We ran LAK on Te substituting for Cl in Tl2ReCl6 (space group Fm-3m) (1 in 24) (remark: not the ground state) and found that its M_tot per cell is 11 μ_B and its maximum local spin moment is 2.599 μ_B.

We ran DFT (LDA) on Sn substituting for I in IOF3 (space group P212121) (25% Sn) and found that its M_tot per cell is 1 μ_B and its maximum local spin moment is 0.198 μ_B.

We ran EV93 on an In substitutional on Si in Mg2O4Si (space group Fddd, #70) (1 in every 4 substituted) and found that its M_tot per cell is 0.998 μ_B and its maximum local spin moment is 0.117 μ_B.

When a Cu substitutional on Si (site 5 of 5) in CSi (space group P3m1, #156) (1 in every 35 substituted) is calculated with DFT-r2SCAN, the M_tot per cell is 3 μ_B and the maximum local spin moment is 0.589 μ_B.

When a Sb substitutional on Te in KTe (space group P6_3/mmc, #194) (1 in every 16 substituted) is calculated with HLE16, the M_tot per cell is 1 μ_B and the maximum local spin moment is 0.363 μ_B.

When a neutral Ru-on-Te antisite in RuSeTe (space group P2_13, #198) (periodic cell with 24 atoms) is calculated with r²SCAN+rVV10, the M_tot per cell is 2 μ_B and the maximum local spin moment is 1.237 μ_B.

When P substituting for O in H4CdCN2OCl2 (space group P-1) (1 in 4) is calculated with TASK, the M_tot per cell is 1.004 μ_B and the maximum local spin moment is 0.407 μ_B.

When W substituting for Ti in ramsdellite TiO2 (space group Pnma) (1 in 8) is calculated with DFT-r2SCAN, the M_tot per cell is 2 μ_B.